We ran rev-vdW-DF2 on an ordered monolayer of the phosphonic acid C18H39O3P (R-PO(OH)2 → RPO3* + H2, R = octadecyl) on (110) face of bare molybdenum (grafting density 3.58 molecules/nm², 1 per simulation cell) and found that its number of gauche torsions along the tails, Ng is 0 per cell, its average number of bonds formed with the substrate is 5 per molecule and its average O(molecule)–Mo(surface) bond distance is 2.25 Å.
When a surface Ru atom (bonded to 2 H and 9 Ru, and to F of the adsorbate; level with the adsorbate-free surface's top heavy atom; one of 3 alike) beside reacted XeF2 (split into Xe (with no bond to the surface), F (on Ru) and HF (with H from the slab, with no bond to the surface)) on H-covered Ru(0001) (θ = 1 ML, fcc sites) (coverage 0.99 × 10¹⁴ cm⁻²) is calculated with PBEsol ΔSCF on r2SCAN+rVV10 geometries (remark: its lab check passed, but had no case like this; other products may be lower), the binding energy Eb of the ruthenium 3d5/2 level with respect to the Fermi energy after calibration to one experimental line is 279.90 eV and the Ru 3d5/2 CLS relative to the substrate component is -0.10 eV.
When the reaction Ru(cymene)(chd) → Ru(cymene)* + chd (Ru(cymene)(chd) = (1,3-cyclohexadiene)(p-cymene)ruthenium) on methylated amorphous SiO2 (a model of SiOCH), with 2.8 Si-CH3 and 1.4 OH per nm² (1.45 nm² cell) is calculated with r2SCAN+rVV10 (remark: one patch of a glass that a learned potential made; the slab may have a lower form), the lower bound on the magnitude of the imaginary vibrational frequency at the transition state is 62 1/cm.
We ran r²SCAN on the symmetric (401)[010] tilt boundary of a rutile SnO₂ bicrystal (remark: a lower structure may exist) and found that its largest interstitial void radius, measured to the nearest nucleus is 2.28 Å.
We ran LDA on monoclinic Hf₀.₅Zr₀.₅O₂ (P21/c) (epitaxially strained to the (011) plane of the polar phase at +3% biaxial strain, in its own lowest-energy orientation, single Hf₁₆Zr₁₆O₆₄ SQS) (remark: not checked against measurements) and found that its orientationally averaged static dielectric constant, clamped cell is 20.3, its static permittivity normal to the film (at fixed strain, with its long axis at about 45° to the film's normal, its twofold axis in the film's plane and the normal within its obtuse angle) is 20.8, its ε∞ (mean) is 5.36, its lowest principal static κ at fixed strain is 17.2, its intermediate principal static κ at fixed strain is 21.6 and its highest principal static relative permittivity at constant strain is 22.0.
We ran transition-state theory on HSE06-D3(BJ)//r2SCAN+rVV10 on the reaction [C4H9S]* + HfCl4 → Cl* + [C4H9S]HfCl3 at a full inhibitor layer of butanethiol (bound by BuSH + OH* → C4H9S* + H2O; 5.2 per nm²) on amorphous InGaZnO4 with 6.9 OH per nm² (1.16 nm² cell, gas at 10 Pa) (remark: not checked against measurements; in the adsorbed product the ligand only bridges to the surface; one patch of a glass that a learned potential made; the separated products may be too high; the slab has a lower form; with estimated vibrations) and found that its Arrhenius activation energy of the gaseous product's desorption step, 250 °C is 1.38 eV and its base-10 logarithm of the product desorption rate constant in s⁻¹ at 250 °C is 8.1.
When the gas-phase reaction InH2(OMe) → InH + MeOH is calculated with transition-state theory on PBE0-D3(BJ) (remark: not checked against measurements), the log10 k∞ (s⁻¹) at 200 °C is -5.3, the log10 k∞ (s⁻¹) at 300 °C is -2.0 and the log10 k∞ (s⁻¹) at 400 °C is 0.3.
We ran r2SCAN molecular dynamics on the recoil ejection of F from the surface of H-passivated Si(111) (initially one H per top-layer Si) with HF added at a coverage of 0.9 nm⁻² (PKA: outermost F with 1 F–Si bond to the surface, E_PKA = 6.616 eV, direction: outward normal, cell: 1.15 nm², temperature: 0 K, one trajectory) and found that its maximum force opposing ejection of the F atom is 3.88 eV/Å, its F height change z − z0 at the peak restoring force is 0.45 Å, its polar angle of the outgoing velocity as the F comes free is 0 °, its kinetic energy of F parallel to the surface at the moment of escape is 0.00 eV, its E_kin of the slab at the instant the ejected F clears the surface is 0.21 eV and its maximum substrate atom displacement at the moment of F escape is 0.52 Å.
We ran PBE0-D3(BJ)/SMD//B3LYP-D4 with no outer waters and a literature proton hydration energy on the reaction [Fe(NH₃)₃(H₂O)₃]³⁺ ⇌ [Fe(NH₃)₃(OH)(H₂O)₂]²⁺ + H⁺ in aqueous solution (remark: the same calculation in ωB97M-V/SMD missed its lab check; the method's mean absolute error on like measurements is 4.1 log units) and found that its pKa (25 °C) is -2.7.
We ran PBE0-D3(BJ)//ωB97X-D3(BJ) on the electron-induced loss of a singly charged fluorine cation from gas-phase WSF₂ leaving neutral WSF and 2 free electrons (remark: not checked against measurements) and found that its Eth (thermochemical, 0 K) is 23.26 eV.
We ran PBEsol on HSE06 geometries on the Va_In defect in cubic indium sesquioxide (charge 0, spin 1/2, on the In site with 6 O at a mean 2.19 Å, about C2 symmetry, nucleus: In with 6 O at 2.07 to 2.28 Å, 4.43 Å from the atom with the most spin, mean of 2 alike) and found that its CQ(¹¹⁵In) is 165 MHz and its ∫(ρ↑ − ρ↓) dV over the atom's Voronoi cell is 0.000 electrons.
We ran scalar-relativistic ωB97M-V on an isolated pair of neutral Ar and Os atoms (lowest electronic state found, classical scattering by the repulsive part of the potential, by centre-of-mass energy) (remark: not checked against measurements) and found that its elastic momentum-transfer cross section Qm at 100 eV is 4.19 Å², its elastic momentum-transfer cross section Qm at 300 eV is 2.63 Å², its elastic momentum-transfer cross section Qm at 1000 eV is 1.43 Å² and its elastic momentum-transfer cross section Qm at 3000 eV is 0.741 Å².